First-principles data

Ba2TaN3 (space group #63) | r2SCAN | formation energy -1.28 eV per atom
CaIrB (space group #187) | r2SCAN | formation energy -0.61 eV per atom
La4Au5Ge2 (space group P2/m) | r2SCAN | formation energy -0.84 eV per atom
Na2LaInI6 (space group #146) | r2SCAN+rVV10 | formation energy -1.34 eV per atom
Ca2Pt3AuGa4 (space group #115) | r2SCAN | formation energy -0.86 eV per atom
ZrNi5Sb (space group #123) | r2SCAN | formation energy -0.21 eV per atom
ScIrPdGa (space group #119) | r2SCAN | formation energy -0.87 eV per atom
C14H20ClN (space group P21) | r2SCAN+rVV10 | formation energy -0.14 eV per atom
Ca2AlVO5 (space group Cm) | r2SCAN+U | formation energy -3.16 eV per atom
BiNiO(AsO4) (space group #2) | r2SCAN+U | formation energy -1.47 eV per atom
ScSnO2 (space group #166) | r2SCAN | formation energy -2.64 eV per atom
HfZr3Au2 (space group P4mm) | r2SCAN | formation energy -0.46 eV per atom
Pt7InP2 (space group #139) | r2SCAN | formation energy -0.45 eV per atom
CeAgI4 (space group P2/m) | r2SCAN+rVV10 | formation energy -1.13 eV per atom
La5Pb3Se (space group P63/mcm) | r2SCAN | formation energy -1.17 eV per atom
CoIr2Zn (space group #160) | r2SCAN | formation energy -0.09 eV per atom
Y16Se16F15 (space group Pm) | r2SCAN | formation energy -3.14 eV per atom
LaAgSbH (space group P4/nmm) | r2SCAN | formation energy -0.80 eV per atom
Ba3Ga2Si3 (space group #63) | r2SCAN | formation energy -0.45 eV per atom
Sc2CoNiGa (space group #44) | r2SCAN | formation energy -0.49 eV per atom
CsBeScTe3 (space group #63) | r2SCAN+rVV10 | formation energy -1.16 eV per atom
K2PuF7 (space group #15) | r2SCAN+U | formation energy -3.32 eV per atom
LiZrPd (space group #129) | r2SCAN | formation energy -0.47 eV per atom
RaC2O4·H2O (space group #12) | r2SCAN | formation energy -1.67 eV per atom
Dy3NiAlS7 (space group P63) | r2SCAN | formation energy -1.86 eV per atom
Rb2Zr(AsO4)2 (space group #147) | r2SCAN | formation energy -2.18 eV per atom
LaTmS3 (space group #11) | r2SCAN | formation energy -2.48 eV per atom
C10H15NO (space group P21) | r2SCAN+rVV10 | formation energy -0.08 eV per atom
Ba3Sn5 (space group #63) | r2SCAN | formation energy -0.72 eV per atom
Cs2UNp2Te6 (space group #12) | r2SCAN+rVV10 | formation energy -1.31 eV per atom
Fe2RuPt8 (space group #12) | r2SCAN | formation energy -0.16 eV per atom
LiSn2SeS3 (space group R-3m) | r2SCAN | formation energy -0.67 eV per atom